Computed values

Within RPBE, Ge substituting for P (next to 1 Al and 3 In) in In2AlP3 (P3m1) (1 in 12) (remark: doubtful: the moment doesn't fit the electron count, so bands are partly filled on this k-mesh) is found to have a M_tot per cell of 0.556 Bohr magnetons and a maximum local spin moment of 0.205 Bohr magnetons.